Si₀.₅Ge₀.₅(100)(2×1) with one H per dimer atom, etch step (*Ge)SiF3 + HF(g) + H2O(g) → *GeH + H2O(g) + SiF4(g) (HF breaking the last Si-Ge back bond, with H2O as the proton's relay; once the site has reacted with 2 HF), at a site where one Si atom starts bonded to F at 1.58, F at 1.59, F at 1.59, Ge at 2.37 Å, 1.22 nm² cell by r2SCAN+rVV10 (remark: one random arrangement of the alloy) => Si-F separation at the saddle point (bond formed in the reaction) 1.66 Å, O-H separation at the saddle point (bond formed in the reaction) 1.01 Å, Ge-H separation at the saddle point (bond formed in the reaction) 3.83 Å, interatomic F-H distance in the activated complex (bond cleaved by the reaction) 1.50 Å, interatomic O-H distance in the activated complex (bond cleaved by the reaction) 1.00 Å, interatomic Si-Ge distance in the activated complex (bond cleaved by the reaction) 2.68 Å